Formula	Space group	Case	Theory	Remark	Shortest interatomic contact [Å]
ordered Sn0.25Ge0.75Te	Cm, #8	-	PBEsol	-	2.830
eta2-AlCu	-	-	PBEsol	-	2.373
Zn2Al3	C2/m	-	PBEsol	-	2.771
Cl3 Y2	C2/m, #12	-	PBE	-	2.719
Cu2 Ni1	C2/m, #12	-	PBE	-	2.491
θ-Al2O3	C2/m, #12	-	PBEsol	-	1.769
Hg2 Mg1	C2/m, #12	-	PBEsol	-	2.953
ordered Sb2Se0.5Te2.5	Cm, #8	-	PBE	-	2.787
Bi3 S2 Sb1 Te4	Cm, #8	-	LDA	-	2.577
Nb1 O4 Y1	P2/c, #13	-	PBEsol	-	1.858
Au1 In4	C2/m, #12	-	PBEsol	-	2.797
Nb2V2CN3	Cm	-	PBE	-	1.999
ordered PbS0.8Te0.2	C2/m, #12	-	PBE	-	2.935
Ge1 Ni1 Pt1 Si1	P21/m, #11	-	PBE	-	2.366
CsK4	C2/m	-	LDA	-	4.314
alpha-As2Te3	C2/m, #12	-	PBE	-	2.665
Si4 Ti1 V1	P21/m, #11	-	PBE	-	2.407
Bi2 Sb2 Se1 Te5	Cm, #8	-	PBEsol	-	2.843
Hf3ZrTi2N6	C2/m	-	r²SCAN	-	2.127
Ba1 Te4 Th1	C2/m, #12	-	r²SCAN	-	2.780
Nb1 O5 V1	Cm, #8	-	r²SCAN	-	1.583
Ni3 Pd2	C2/m, #12	-	PBE	-	2.523
C5 Hf1 Ta4	C2/m, #12	-	PBEsol	-	2.211
Hf1 N6 Ti5	C2/m, #12	-	PBE	-	2.071
As6 Ga5 In1	Cm, #8	-	PBE	-	2.485
Co1 Hf1 Ni1 Si2	C2/m, #12	-	r²SCAN	-	2.226
Hf3Zr2N5	C2/m	-	PBE	-	2.243
Ge1 O6 Te2	P21/c, #14	-	PBEsol	-	1.890
Mo2 Ni2 W1	C2/m, #12	-	PBE	-	2.596
Hf1 O4 V1	P21/c, #14	-	PBEsol	-	1.898
rock salt KCl(001)	-	thickness t = 12.5 Å	PBEsol	doubtful	3.091
ordered Ga0.4Al0.6P	Cm, #8	-	r²SCAN	-	2.363